Simulation summary

elementary step HCOOH* → COOH* + H* on Ru(0001) precovered with 1.3 cyclopentadienyl groups per nm², simulation cell of 1.59 nm² in the surface plane by optB88-vdW//rev-vdW-DF2 (remark: the same calculation in rev-vdW-DF2 missed its lab check on clean surfaces' barriers; the clean surface's cell may differ in width) → energy of the transition state less that on the clean surface, both relative to the gas 0.02 eV